Computed values

Crystal  Space group  Case  Method  Remark  ²⁹Si Fermi contact term [MHz]  Silicon-29 dipolar hyperfine coupling constant (A∥ − A_iso)/2 [MHz]
diamond cubic Si  -  lithium in an interstitial position complexed with a silicon vacancy, charge +1, spin 1, about Cs symmetry, nucleus: Si with 4 Si at 2.35 to 2.36 Å, 3.65 Å from the atom with the most spin, mean of 2 alike  PBEsol on HSE06 geometries  the isotropic part lacks core polarization  -6.28  -1.93
4H-SiC  P63mc  Ti on Si's site next to a vacancy of C, 4H polytype, charge -1, spin 1/2, on the hexagonal site of C and the quasi-cubic site of Si, about Cs symmetry, nucleus: Si with 3 C at 1.90 to 1.91 Å and 1 Ti at 2.63 Å, 2.63 Å from the atom with the most spin  DD-PBE0 on HSE06 geometries  the isotropic part lacks core polarization  31.1  1.53
β-Si3N4  -  phosphorus substituting for silicon complexed with oxygen substituting for nitrogen, charge -1, spin 1/2, on the N site with 3 Si at a mean 1.73 Å, about C1 symmetry, nucleus: Si with 4 N at 1.73 to 1.75 Å, 2.88 Å from the atom with the most spin  DD-PBE0 on HSE06 geometries  this charge is never the stable one; the isotropic part lacks core polarization  -29.1  -2.09
α-quartz SiO2  P3_221  silicon–oxygen divacancy, charge +1, spin 1/2, about C1 symmetry, nucleus: Si with 4 O at 1.58 to 1.89 Å, 2.84 Å from the atom with the most spin  r2SCAN on HSE06 geometries  this charge is never the stable one; the isotropic part lacks core polarization  13.3  -1.01